Computed values

At the scalar-relativistic CCSD(T) level, the iron–niobium neutral-atom pair in isolation (ΔE = E_pair − ΣE_atom, lowest electronic state identified) (remark: not checked against measurements) shows an interaction potential at an internuclear distance of 1.8 Å of -1.790 eV.